Simulation summary

DFT-r2SCAN run on MgHfAg2 (Fm-3m) finished: energy of formation = -0.1 eV per atom
HISS run on monoclinic MnAgO2 (No. 12), biaxially strained by -1% in the (100) plane (remark: not the ground state) finished: largest spin moment on one atom = 3.513 μB, energy relative to the unstrained cell = 1.926 meV/atom, mean in-plane stress, positive in tension = -2.372 GPa
optB88-vdW run on LaAg2 (I4/mmm) finished: volume = 25 Å³ per atom
DFT-HSE06 run on monoclinic Sr2CN2I2 (No. 12), in the unit cell of Ba2CN2I2 finished: calculated band gap = 4.3 eV
DFT-r2SCAN run on cubic SnAl2In (No. 225) finished: volume = 22 Å³ per atom
DFT-PBEsol run on tetragonal Zn6Pd4ScZr (No. 107) finished: volume = 15 Å³ per atom
optB88-vdW run on hexagonal CdCaAsH (No. 186), +1.5% [11-20] uniaxial strain finished: energy relative to the unstrained cell = 1.044 meV/atom, uniaxial stress, positive in tension = 1.075 GPa
r2SCAN+D3(BJ) run on tetragonal AuCs2Cl (No. 123) finished: energy of formation = -1.3 eV per atom